Calculated properties

## rhombohedral ordered Hg0.25Zn0.75Se0.75Te0.25 (R3m)
GGA-PBEsol results
G_H: 22.47 GPa
Young's modulus (Voigt–Reuss–Hill average): 59.50 GPa
C11: 89.19 GPa
C12: 39.55 GPa
C13: 36.46 GPa
C33: 104.0 GPa

## trigonal SrCaNBr (P-3m1)
DFT-LDA results
heat of formation: -1.9 eV atom⁻¹

## tetragonal MoCo (P4/mmm), -2% biaxial strain in the (001) plane
DFT-LDA results
lowest zone-center optical phonon frequency (negative if imaginary): 188.9 1/cm

## monoclinic In2GaN3 (Pm)
HSE results
unit-cell parameter a: 5.919 angstrom
lattice constant b: 3.400 angstrom
unit-cell parameter c: 8.356 angstrom
ρ: 6.742 g/cm3
mean nearest-neighbour (NN) spacing: 2.034 angstrom
angle β between the conventional lattice vectors a and c: 90.29 °

## Al3B2P3As2 (R3m), +0.75% biaxial strain in the (0001) plane
MACE-MPA-0 (machine-learned potential) results
remark: without LO-TO splitting
top zone-centre optical mode: 558 1/cm

## tetragonal MgSc2Pd3 (P4/mmm)
GGA-PBEsol results
atomic volume: 17 Å³/atom

## cubic TaNiSi (F-43m), +1% biaxial strain in the (001) plane
HSE results
atomic volume: 15 Å³/atom

## La3CuGe3 (Imm2), -2% biaxial strain in the (001) plane
r²SCAN results
atomic volume: 24 Å³/atom